| formula | symmetry | case | theory | remark | result | experimental value |
|---|---|---|---|---|---|---|
| As$_3$Ga$_7$NP$_3$ | R3m | - | r²SCAN | - | lattice constant a 3.842 angstrom; cell parameter along the c axis 65.78 angstrom; calculated density 4.856 g cm⁻³; average nearest-neighbor distance 2.299 angstrom; smallest first-neighbour distance of phosphorus 2.351 angstrom; maximum first-shell P–neighbour separation r$_{max}$ 2.359 angstrom | - |
| CaNiPt3S5O3 | Cm | - | r²SCAN | not the ground state | lattice constant a 11.44 angstrom; lattice constant b 6.707 angstrom; cell parameter along the c axis 7.900 angstrom; calculated density 6.072 g cm⁻³; average nearest-neighbor distance 2.188 angstrom; β (conventional cell) 126.3 ° | - |
| O$_6$Pb$_2$ReZn | I4/m | - | r²SCAN | - | lattice constant a 5.561 angstrom; cell parameter along the c axis 8.218 angstrom; calculated density 9.957 g cm⁻³; average nearest-neighbor distance 2.079 angstrom | - |
| HfGeO$_4$ (hafnium germanate) | Cmmm | -2.4% biaxial strain in the (100) plane | HSE06 | - | lattice constant a 6.553 angstrom; lattice constant b 6.456 angstrom; cell parameter along the c axis 2.967 angstrom; calculated density 8.339 g cm⁻³; average nearest-neighbor distance 1.917 angstrom; smallest first-neighbour distance of oxygen 1.891 angstrom | - |
| Mn$_2$S$_3$ (manganese(III) sulfide) | R$\bar{3}$c | - | PBEsol | - | lattice constant a 5.684 angstrom; cell parameter along the c axis 15.52 angstrom; calculated density 4.728 g cm⁻³; average nearest-neighbor distance 2.270 angstrom; smallest first-neighbour distance of sulfur 2.270 angstrom; maximum first-shell S–neighbour separation r$_{max}$ 2.303 angstrom | - |
| Au$_3$Ga$_6$Pd | P3m1 | at 4 GPa | r²SCAN | - | lattice constant a 3.965 angstrom; cell parameter along the c axis 12.98 angstrom; calculated density 10.48 g cm⁻³; average nearest-neighbor distance 2.561 angstrom; smallest first-neighbour distance of palladium 2.504 angstrom; maximum first-shell Pd–neighbour separation r$_{max}$ 2.709 angstrom | - |
| CoGe$_2$ (cobalt digermanide) | P4$_2$/mnm | +2% biaxial strain in the (001) plane | r²SCAN | - | lattice constant a 5.751 angstrom; cell parameter along the c axis 3.053 angstrom; calculated density 6.717 g cm⁻³; average nearest-neighbor distance 2.312 angstrom; smallest first-neighbour distance of germanium 2.312 angstrom; maximum first-shell Ge–neighbour separation r$_{max}$ 2.325 angstrom | unstrained CoGe2 (face-centered orthorhombic): density 7.5 g/cm³ |
| 1T-niobium diselenide | - | -2.4% uniaxial strain along [1-100] | r²SCAN+D3(BJ) | - | lattice constant a 3.425 angstrom; cell parameter along the c axis 6.274 angstrom; calculated density 6.444 g cm⁻³; average nearest-neighbor distance 2.586 angstrom; smallest first-neighbour distance of niobium 2.586 angstrom; maximum first-shell Nb–neighbour separation r$_{max}$ 2.597 angstrom | unstrained NbSe2 (1T, P-3m1): a = 3.53, c = 6.29 Å; unstrained NbSe2 (4H): density 6.46 g/cm³ |
| Pt$_3$S$_3$Se$_7$Ti$_2$ | P3m1 | at 4 GPa | r²SCAN+D3(BJ) | - | lattice constant a 3.584 angstrom; cell parameter along the c axis 25.84 angstrom; calculated density 7.686 g cm⁻³; average nearest-neighbor distance 2.467 angstrom; smallest first-neighbour distance of titanium 2.443 angstrom; maximum first-shell Ti–neighbour separation r$_{max}$ 2.559 angstrom | - |
| Co$_3$Cu$_4$Pt | P2/m | -1.6% biaxial strain in the (001) plane | r²SCAN | - | lattice constant a 5.199 angstrom; lattice constant b 2.579 angstrom; cell parameter along the c axis 7.094 angstrom; calculated density 10.93 g cm⁻³; average nearest-neighbor distance 2.501 angstrom; smallest first-neighbour distance of platinum 2.579 angstrom | - |
| ordered In$_{0.625}$Ga$_{0.375}$Te | Pm | +1.5% biaxial strain in the (001) plane | PBEsol | - | lattice constant a 4.469 angstrom; lattice constant b 4.380 angstrom; cell parameter along the c axis 23.24 angstrom; calculated density 6.585 g cm⁻³; average nearest-neighbor distance 2.801 angstrom; smallest first-neighbour distance of tellurium 2.699 angstrom | - |
| HfZrPt2AlBi | I-4 | -2% uniaxial strain along [001] | r²SCAN | - | lattice constant a 6.388 angstrom; cell parameter along the c axis 12.41 angstrom; calculated density 11.75 g cm⁻³; average nearest-neighbor distance 2.665 angstrom; smallest first-neighbour distance of bismuth 2.810 angstrom; maximum first-shell Bi–neighbour separation r$_{max}$ 3.194 angstrom | - |